Within CCSD(T) with a fixed core hole on r2SCAN+rVV10 geometries, an S atom (bonded to O and 2 Cl) of gaseous thionyl chloride (SOCl2) (gas phase, single molecule) is found to have a ΔEB(S 2p3/2) relative to S bound to 2 H in H2S(g) of 4.17 eV. in-plane migration of the O interstitial along the Σ3 (112)[1-10] symmetric tilt boundary of CsCl-structure RuAl was studied in PBEsol (remark: not checked against measurements), where its Em along [1-10] equals 1.10 eV, its Em along [11-1] equals 1.68 eV, its lowest activation energy for migration along the boundary minus that in the bulk equals -0.28 eV and its migration barrier in the easiest direction minus the bulk's, plus the segregation energy equals -0.86 eV.